1. Ti₄VAl₂C₃ (space group R3̄m), chlorine atom occupying a carbon lattice site (Cl_C) (next to 3 Ti and 3 V), 1 in 12: DFT-HSE06 D(E) averaged from about 0.4 eV below to about 0.4 eV above E_F 0.306 states/eV per atom
2. FeCo₃Pt₄ (space group I4/mmm), copper atom occupying a cobalt lattice site (Cu_Co) (next to 4 Co and 8 Pt), 1 in 12: DFT-r2SCAN D(E) averaged from about 0.4 eV below to about 0.4 eV above E_F 0.641 states/eV per atom, electron spin polarization in an energy window around E_F -53.43 %, net spin magnetisation per cell 40.77 μB, highest spin moment of any atom 3.291 μB
3. ordered Sc₀.₆Ga₀.₂Al₀.₂N (space group Imm2): SevenNet-l3i5 (machine-learned potential) softest optical mode frequency at q = 0 (negative if unstable) -62.45 cm^-1
4. CaRuCuSi₂, (100)-cut slab, about 8 Å thick, with Sr for the outermost Ca: BLYP computed bandgap 0.00 eV
5. Sc₃Ir₂Cu(110) surface (space group P4/mmm), 4.4 Å film: BEEF-vdW (remark: doubtful: it includes the strain energy of another functional's geometry) E_surf 1.42 J/m2
6. Ge3C2 (space group Imm2), neutral Ge vacancy (next to 2 C), 30-atom cell: DFT-HSE06 D(E) averaged from about 0.4 eV below to about 0.4 eV above E_F 0.118 states/eV per atom
7. Ca₃NiIn₃Ge₂(101̄0) surface (space group P6̄2m), 18.9 Å film: DFT-r2SCAN electron work function 3.28 eV
8. Pd₃Au₄(010) surface (space group Immm), 5.9 Å film: optB88-vdW D(E) averaged from about 0.2 eV below to about 0.2 eV above E_F 0.821 states/eV per atom
9. MgLaSi₂(110) surface (space group I4₁/amd), 6.0 Å film: DFT-HSE06 computed bandgap 0.00 eV
10. epsilon-TiO, chromium atom occupying a titanium lattice site (Cr_Ti) (3-fold site), 1 in 18: r²SCAN+rVV10 (remark: doubtful: differences from other cells or methods may come from unequal k-meshes, smearings or other settings) highest spin moment of any atom 2.498 μB
11. TaW₇ (space group Pm3̄): DFT-HSE06 formation energy per atom 0.14 eV atom⁻¹
12. Zr₃NbBi(001) surface (space group C2/m), 11.0 Å film: DFT-HSE06 computed bandgap 0.00 eV
13. TaRh₂Al(110) surface (space group P4/mmm), 6.1 Å film: DFT-r2SCAN electron work function 4.66 eV
14. Sn5SSe4 (space group I4/mmm): DFT-r2SCAN formation energy per atom -0.41 eV atom⁻¹
15. CaZnAs(010) surface (space group C2/m), 6.3 Å film: r²SCAN+rVV10 computed direct band gap 0.573 eV
16. Ca₅Mg₄Y(101) surface (space group P4/mmm), 15.2 Å film: vdW-DF3-opt1 electron work function 3.16 eV